First-principles data

Tl2Te3 (#109) by DFT-r2SCAN → net magnetic moment 0.0 μB/atom